First-principles data

Within SevenNet-0 (machine-learned potential), ordered Mg0.375Cd0.125Zn0.5O (C2) is found to have a bulk modulus of 110 GPa.
Within r²SCAN, the Cs2In2As2O(010) surface (C2/m) (10.8 Å film) is found to have an ionization potential of 3.90 eV.
Within r²SCAN, Cu substituting for Ni (next to 8 Fe and 4 Ni) in Fe3PtNi3 (I4mm) (1 in 15) is found to have a density of states within about 0.4 eV of the Fermi level of 0.856 states/eV per atom, a spin polarisation near the Fermi level of -62.20 %, a net spin moment of the cell of 54.16 μB and a largest spin moment on one atom of 2.984 μB.
Neutral V_Al (5-fold site) in SrMgAgAl2 (Imm2) (25-atom cell) was studied in r²SCAN, where its mean outward shift of the defect site's first shell of neighbours equals -0.033 Å and its largest shift of a host atom equals 0.316 Å.